Calculated properties

In2AgSn2Co3 in R3m by PET-OMat-S (machine-learned potential) => c44 11.41 GPa, Voigt-Reuss-Hill Poisson ratio ν_VRH 0.378, longitudinal acoustic velocity (polycrystalline average) 3.227 km/s, transverse wave speed c_T in a polycrystalline solid 1.427 km/s, Debye temperature from elastic constants 184.9 K
Ni2Ru4Lu5La in I4/mmm by PET-OMat-S (machine-learned potential) => c44 33.83 GPa, Voigt-Reuss-Hill Poisson ratio ν_VRH 0.314, longitudinal acoustic velocity (polycrystalline average) 3.841 km/s, transverse wave speed c_T in a polycrystalline solid 2.002 km/s, Debye temperature from elastic constants 250.4 K
MoFe3 in Pm-3n by r2SCAN (remark: doubtful) => c44 60.20 GPa, maximum local spin moment 2.455 μ_B, Voigt-Reuss-Hill Poisson ratio ν_VRH 0.298, longitudinal acoustic velocity (polycrystalline average) 6.110 km/s, transverse wave speed c_T in a polycrystalline solid 3.276 km/s, Debye temperature from elastic constants 467.3 K
Y3Co2Zn in P4/mmm by HSE06 (remark: doubtful) => c44 47.00 GPa, Voigt-Reuss-Hill Poisson ratio ν_VRH 0.219, longitudinal acoustic velocity (polycrystalline average) 4.594 km/s, transverse wave speed c_T in a polycrystalline solid 2.756 km/s, Debye temperature from elastic constants 326.4 K
GaNi4La2Si3 in P-4m2 by MACE-MPA-0 (machine-learned potential) => c44 55.64 GPa, Voigt-Reuss-Hill Poisson ratio ν_VRH 0.302, longitudinal acoustic velocity (polycrystalline average) 4.914 km/s, transverse wave speed c_T in a polycrystalline solid 2.618 km/s, Debye temperature from elastic constants 341.4 K
Ga2CoIr in P4/mmm by MACE-MPA-0 (machine-learned potential) => c44 81.31 GPa, Voigt-Reuss-Hill Poisson ratio ν_VRH 0.357, longitudinal acoustic velocity (polycrystalline average) 4.868 km/s, transverse wave speed c_T in a polycrystalline solid 2.298 km/s, Debye temperature from elastic constants 326.4 K
AlNi6Te2 in I4mm by PET-OMat-S (machine-learned potential) => c44 56.66 GPa, Voigt-Reuss-Hill Poisson ratio ν_VRH 0.321, longitudinal acoustic velocity (polycrystalline average) 4.727 km/s, transverse wave speed c_T in a polycrystalline solid 2.427 km/s, Debye temperature from elastic constants 331.2 K
RuMnSi4 in P4/mmm by MACE-MPA-0 (machine-learned potential) => c44 102.0 GPa, Voigt-Reuss-Hill Poisson ratio ν_VRH 0.255, longitudinal acoustic velocity (polycrystalline average) 7.742 km/s, transverse wave speed c_T in a polycrystalline solid 4.442 km/s, Debye temperature from elastic constants 614.1 K